DFT results

Task: estimate the GGA-PBEsol result for rhombohedral TiTa<sub>7</sub> (space group R-3m, #166).
Answer: density 15.57 g/cm^3, E<sub>hull</sub> (compound itself excluded from the hull) 23 meV atom⁻¹ and density of states at the Fermi energy 1.45 per eV per atom

Task: estimate the r2SCAN+U result for Cu2MnTi2O8 (space group Pmn21).
Answer: density 4.88 g/cm^3 and E<sub>hull</sub> (compound itself excluded from the hull) 69 meV atom⁻¹

Q: What does r²SCAN give for full-Heusler YPd<sub>2</sub>Sb?
A: The density is 9.05 g/cm^3, the E<sub>hull</sub> (compound itself excluded from the hull) is 118 meV atom⁻¹, the crystal binding energy relative to isolated atoms is 4.61 eV atom⁻¹ and the density of states at the Fermi energy is 0.29 per eV per atom.

As measured, Th3N4 (α, R-3m) has a density of 10.5 g/cm³.
Q: What does r²SCAN give for cubic Th<sub>3</sub>N<sub>4</sub> (space group I-43d, #220)?
A: The density is 11.21 g/cm^3, the E<sub>hull</sub> (compound itself excluded from the hull) is 106 meV atom⁻¹ and the crystal binding energy relative to isolated atoms is 7.00 eV atom⁻¹.

Task: estimate the r²SCAN result for Sr4Re6O19 (space group P-3m1).
Answer: density 7.08 g/cm^3, E<sub>hull</sub> (compound itself excluded from the hull) 115 meV atom⁻¹, crystal binding energy relative to isolated atoms 5.78 eV atom⁻¹ and density of states at the Fermi energy 0.17 per eV per atom

In experiments on Gd2O3 (C2/m), the density is 8.298 g/cm³ (monoclinic).
Q: What does r²SCAN give for monoclinic Gd<sub>2</sub>O<sub>3</sub>?
A: The density is 8.33 g/cm^3, the E<sub>hull</sub> (compound itself excluded from the hull) is 21 meV atom⁻¹ and the crystal binding energy relative to isolated atoms is 7.01 eV atom⁻¹.

Task: estimate the optB86b-vdW result for monoclinic BaScSb<sub>2</sub> (space group P2<sub>1</sub>/c, #14).
Answer: density 5.33 g/cm^3, E<sub>hull</sub> (compound itself excluded from the hull) 39 meV atom⁻¹ and density of states at the Fermi energy 0.22 per eV per atom

Q: What does r2SCAN+rVV10 give for orthorhombic LiGeB<sub>6</sub> (space group Cmce, #64)?
A: The density is 3.33 g/cm^3 and the crystal binding energy relative to isolated atoms is 5.63 eV atom⁻¹.

Q: What does r2SCAN+rVV10 give for hexagonal Ba<sub>2</sub>CuGa<sub>3</sub> (space group P-6m2, #187)?
A: The density is 5.54 g/cm^3, the E<sub>hull</sub> (compound itself excluded from the hull) is 59 meV atom⁻¹, the crystal binding energy relative to isolated atoms is 3.35 eV atom⁻¹ and the density of states at the Fermi energy is 0.51 per eV per atom.

Task: estimate the r²SCAN result for LiCu2O3 (space group C2/m).
Answer: density 5.41 g/cm^3, E<sub>hull</sub> (compound itself excluded from the hull) 27 meV atom⁻¹, crystal binding energy relative to isolated atoms 4.07 eV atom⁻¹ and density of states at the Fermi energy 0.09 per eV per atom

Task: estimate the r²SCAN result for cubic Be<sub>2</sub>Si (space group Fm-3m, #225) (NM calculation).
Answer: density 2.08 g/cm^3, crystal binding energy relative to isolated atoms 3.84 eV atom⁻¹ and density of states at the Fermi energy 0.121 per eV per atom

Q: What does r2SCAN+U give for trigonal Ni<sub>4</sub>V<sub>2</sub>O<sub>9</sub> (space group P-3c1, #165)?
A: The density is 5.48 g/cm^3 and the E<sub>hull</sub> (compound itself excluded from the hull) is 70 meV atom⁻¹.